α-cristobalite SiO₂(101) slab with 4.9 single Si–OH groups per square nanometer of surface, reaction O-H* + In(acac)3 → O-In(acac)2* + Hacac (first ligand exchange), simulation cell of area 1.63 nm² by r²SCAN+rVV10 (remark: this method missed its lab check on barriers; a higher saddle may lie on the way) -> activation barrier (from the adsorbed state) 0.32 eV, transition-state energy (relative to the separated reactants) -1.23 eV, reverse barrier (from the adsorbed products) 0.28 eV, overall barrier (largest rise from any state to a later one, desorption included) 1.06 eV